First-principles data

tetragonal TaWMoSi6 (tantalum tungsten molybdenum silicide) (I4mm), (110)-oriented surface, thickness t = 9.1 Å | r2SCAN+SOC (remark: doubtful: it includes the strain energy of another functional's geometry) | surface energy 2.30 J/m2
LaRhSi2 (Cmcm), (001) surface, 6.3 Å film | HSE06 | theoretical band-gap energy 0.00 eV; vs experimental value: bulk LaRhSi2 (oC16 (CeNiSi2 type), Cmcm): band gap = 0 eV (a metal, no gap)
tetragonal YbCuAs2 (ytterbium copper arsenide) (P4/nmm), silicon-for-arsenic substitution (Si_As) (8-fold site), substitution level 1/16 | PBEsol | density of electronic states g(E) within roughly 0.4 eV on either side of the Fermi level 2.088 states/eV per atom
Ag4Cu (P4/nmm) | PET-MAD-S 1.6 (machine-learned potential) | E_f 0.05 eV per atom